The reaction GeCl3* + H* → GeCl2* + HCl(g) (elimination from an adsorbed fragment; the group's Cl leaves with the other site's H, and its Ge atom bonds to that site) at two bonded surface atoms (Ge-GeCl3 and Ge-H) on (110)-oriented Si with an otherwise H-saturated surface (simulation box cross-sectional area: 1.25 nm2) was studied in r2SCAN+rVV10 (remark: the saddle may be that of another motion), where its change in the cell's outward dipole (at the transition state, from the surface before the step) equals 0.06 e Å, its Hirshfeld charge of the reacting H atom (at the transition state) equals 0.03 e and its Hirshfeld charge of the reacting Cl atom (at the transition state) equals -0.14 e.

Within r2SCAN+rVV10, the etch step *Al + *NH2 + HF(g) → *Al-F + NH3(g) (HF turning NH2 into NH3; once the site has reacted with 2 HF) on bare AlN(10-10) (0.93 nm² cell) is found to have a change in the cell's outward dipole (after the step, with any gaseous product gone, from the surface before the step) of -0.19 e Å.

The reaction O-H* + AlMe2Cl → O-AlMe2* + HCl (first ligand exchange) on (101) face of α-cristobalite (SiO₂) bearing 4.9 single silanols (≡Si–OH) per square nanometre (simulation box cross-sectional area: 1.63 nm2) was studied in r2SCAN+rVV10, where its change in the cell's outward dipole (after the step, with any gaseous product gone, from the surface before the step) equals -0.05 e Å.

The etch step (*Si)GeH2(OH) + HF(g) + H2O(g) → *SiH + GeH2F(OH)(g) + H2O(g) (HF breaking the last Ge-Si back bond, with H2O as the proton's relay) on Si(111) with a single hydrogen atom chemisorbed on each first-layer silicon atom (simulation box with 1.15 nm² in-plane area) was studied in r2SCAN+rVV10 (remark: the reference surface relaxed to a lower form), where its change in the cell's outward dipole (after the step, with any gaseous product gone, from the surface before the step) equals 0.16 e Å.

Within r2SCAN+rVV10, the etch step (*Ge)GeF3 + F2(g) → *GeF + GeF4(g) (F2 breaking the last Ge-Ge back bond; once the site has reacted with 2 HF) on Ge(111) with a single hydrogen atom chemisorbed on each first-layer germanium atom (simulation box with 1.25 nm² in-plane area) (remark: may include the relief of strain in an etched pit) is found to have a change in the cell's outward dipole (after the step, with any gaseous product gone, from the surface before the step) of 0.42 e Å.